[r²SCAN] Ta2Nb2Ru5 intermetallic (Immm): D(E) averaged from about 0.2 eV below to about 0.2 eV above E_F = 0.814 states/eV per atom, polycrystalline shear modulus in the Voigt-Reuss-Hill approximation = 93.49 GPa, Hill-averaged Young's modulus = 249.8 GPa, isotropic Poisson ratio (VRH) = 0.336, polycrystalline longitudinal elastic wave velocity v_l = 5.501 km/s, polycrystalline transverse sound velocity = 2.735 km/s
[r²SCAN-L] Fe2Ni7 (P-62m): D(E) averaged from about 0.2 eV below to about 0.2 eV above E_F = 0.856 states/eV per atom, spin polarisation near the Fermi level = -64.97 %, highest spin moment of any atom = 2.771 μ_B
[BLYP] Fe5Zn intermetallic (Cmmm): D(E) averaged from about 0.2 eV below to about 0.2 eV above E_F = 0.859 states/eV per atom, spin polarisation near the Fermi level = -10.01 %, highest spin moment of any atom = 2.250 μ_B
[TM] Ta3ZnN (tantalum zinc nitride) (Cmcm): D(E) averaged from about 0.2 eV below to about 0.2 eV above E_F = 0.375 states/eV per atom